Task: estimate the HSE06 hybrid DFT result for a (110) film of Mn4FePtNi4 (about 9 Å thick (on the ordered crystal's own axes), with Co for the outermost Mn).
Answer: work function φ 4.00 eV

Q: What does DFT (PBEsol) give for AlGaPdRu in F-43m, cubic?
A: The enthalpy of formation is -0.63 eV atom⁻¹.